RPBE on rescaled r2SCAN geometries gives S trapped at a vacancy of Ta in TaC (tantalum monocarbide) in Fm$\bar{3}$m (remark: not checked against measurements; the small cell strains the interstitial, raising its energy) a log₁₀(N$_{vac}$/N$_{host}$) for a trapped S fraction of 0.5 at T = 100 °C of -58.4, a log₁₀(N$_{vac}$/N$_{host}$) for a trapped S fraction of 0.5 at T = 400 °C of -32.6 and a log₁₀(N$_{vac}$/N$_{host}$) for a trapped S fraction of 0.5 at T = 800 °C of -20.7.

PBEsol on rescaled r2SCAN geometries gives S trapped at a vacancy in Al (aluminium) in Fm$\bar{3}$m (remark: not checked against measurements) a log₁₀(N$_{vac}$/N$_{host}$) for a trapped S fraction of 0.5 at T = 100 °C of -27.5, a log₁₀(N$_{vac}$/N$_{host}$) for a trapped S fraction of 0.5 at T = 400 °C of -16.0 and a log₁₀(N$_{vac}$/N$_{host}$) for a trapped S fraction of 0.5 at T = 800 °C of -10.7.